Simulation summary

formula	space group	case	method	remark	result
Ruddlesden-Popper phase Sr3Hf2O7	-	(001) film at +2% biaxial strain, space group Cmc21, the ideal Ruddlesden-Popper cell's axes a ≤ b	PBEsol on r2SCAN+rVV10 geometries	this method missed its lab check	optical dielectric constant along the a axis 4.21; clamped-ion permittivity along the b axis 4.21; c-axis electronic dielectric constant 4.18
CaAl4	I4/mmm	randomly placed Ca atoms on Al sites, Al-site fraction 8%, overall site fraction 6.0/100, no phonons, direction-averaged	LDA + Kubo-Greenwood on PBEsol geometries	not checked against measurements; the lattice partly rebuilt itself on relaxing	residual (zero-temperature) resistivity 136 uOhm cm; residual resistivity per unit defect concentration 23 μΩ cm per % of sites